First-principles data

HSE06 hybrid DFT predicts that Hf3Ta4TiSi4 in Amm2, orthorhombic (biaxial ε_∥ = -2%, (001) plane) has an electronic density of states near the Fermi level (within about 0.4 eV) of 0.416 states/eV per atom, a strain energy of 16.95 meV per atom and a direction-averaged in-plane stress σ_ip (positive for tension) of -8.389 GPa. rev-vdW-DF2 gives HfTi2PdNi3P4 in Pm, monoclinic (lattice fixed to that of HfTi2PdNi3As4) an electronic density of states near the Fermi level (within about 0.4 eV) of 0.441 states/eV per atom. OFR2 predicts that TaSn3S8 in P-3m1, trigonal has an electronic density of states near the Fermi level (within about 0.4 eV) of 0.181 states/eV per atom. DFT (PBEsol) predicts that Cu2SnBi in P-6m2, hexagonal has an electronic density of states near the Fermi level (within about 0.4 eV) of 0.369 states/eV per atom and an energy difference ΔE with respect to the P-3m1 arrangement having 50% dissimilar-atom pairs of 0.963 meV per atom. DFT (PBEsol) predicts that FeCo9Pt2 in P3m1, trigonal (+3% equibiaxial strain in (11-20), other strain components zero) has an electronic density of states near the Fermi level (within about 0.4 eV) of 1.002 states/eV per atom, an electron spin polarization in an energy window around E_F of -61.59 %, a maximum local spin moment of 2.775 μ_B, a strain energy of 32.22 meV per atom and a direction-averaged in-plane stress σ_ip (positive for tension) of 13.70 GPa. DFT (PBEsol) predicts that Rh2O3(II)-type ferric oxide (+1% axial strain along [100] at fixed cross-section) has an electronic density of states near the Fermi level (within about 0.4 eV) of 0.807 states/eV per atom, an electron spin polarization in an energy window around E_F of -81.75 % and a maximum local spin moment of 0.861 μ_B. Experimentally, unstrained Fe2O3 (hematite, R-3c) has an ordered moment of 4.9 μB (for Fe, bulk). r²SCAN+D3(BJ) predicts that LuSe5 in Cmcm, orthorhombic has an electronic density of states near the Fermi level (within about 0.4 eV) of 0.463 states/eV per atom. DFT (PBEsol) predicts that Sr2PdPt5Al4 in Cmmm, orthorhombic (remark: doubtful) has an electronic density of states near the Fermi level (within about 0.4 eV) of 0.263 states/eV per atom. N12 predicts that RuPN in P21/c, monoclinic has an electronic density of states near the Fermi level (within about 0.4 eV) of 0.368 states/eV per atom. DFT (PBEsol) predicts that Zr8Co3Cu in C222, orthorhombic has an electronic density of states near the Fermi level (within about 0.4 eV) of 1.208 states/eV per atom. OFR2 gives Nb4Pd4Si3Ge in Pm, monoclinic (uniaxial strain ε = -3.6% along [010]) an electronic density of states near the Fermi level (within about 0.4 eV) of 0.549 states/eV per atom. DFT-LDA predicts that Pt2Ni3IrAl6 in Amm2, orthorhombic has an electronic density of states near the Fermi level (within about 0.4 eV) of 0.406 states/eV per atom. BEEF-vdW predicts that Y3Rh2ZnAu2 in Ama2, orthorhombic ([100]–[001] shear strain: +4.5%) has an electronic density of states near the Fermi level (within about 0.4 eV) of 0.605 states/eV per atom. DFT (PBEsol) gives In4Ga3P5Sb2 in R3m an electronic density of states near the Fermi level (within about 0.4 eV) of 0.401 states/eV per atom. MS-PBEl predicts that Sc7P3 in P63mc, hexagonal has an electronic density of states near the Fermi level (within about 0.4 eV) of 0.856 states/eV per atom. r2SCAN meta-GGA predicts that V2O5 (vanadium pentoxide) in Pmma, orthorhombic has an electronic density of states near the Fermi level (within about 0.4 eV) of 0.142 states/eV per atom. DFT (PBEsol) predicts that Cr2TaNbC4 in P2/m, monoclinic has an electronic density of states near the Fermi level (within about 0.4 eV) of 0.595 states/eV per atom, an electron spin polarization in an energy window around E_F of 35.34 % and a maximum local spin moment of 1.520 μ_B. BLYP predicts that Hf4GaO8 in F-43m, cubic (-1.5% equibiaxial strain in (001), other strain components zero) has an electronic density of states near the Fermi level (within about 0.4 eV) of 0.224 states/eV per atom. MS1 predicts that HfWN2 in P-6, hexagonal (biaxial ε_∥ = +1.6%, (10-10) plane) has an electronic density of states near the Fermi level (within about 0.4 eV) of 0.174 states/eV per atom. DFT (PBEsol) predicts that Ni5Sn in R32, rhombohedral (magnetic moments reversed on every other (10-10) plane) has an electronic density of states near the Fermi level (within about 0.4 eV) of 1.525 states/eV per atom, a maximum local spin moment of 0.000 μ_B and a total energy relative to the FM-initialised calculation of 0.20 meV per Ni atom. r2SCAN meta-GGA predicts that Ga7N2P2Sb3 in R3m, rhombohedral (lattice fixed to that of In7N2P2Sb3) has an electronic density of states near the Fermi level (within about 0.4 eV) of 0.266 states/eV per atom. r²SCAN+rVV10 gives ZrNbCu2Sn4 in Cm, monoclinic (P = 4 GPa) an electronic density of states near the Fermi level (within about 0.4 eV) of 0.297 states/eV per atom. DFT (PBEsol) gives Ta2WN3 in P3, trigonal an electronic density of states near the Fermi level (within about 0.4 eV) of 0.431 states/eV per atom. r2SCAN meta-GGA gives Hf3NbAl12 in Im-3m (on the lattice of Ti3NbAl12) an electronic density of states near the Fermi level (within about 0.4 eV) of 0.446 states/eV per atom.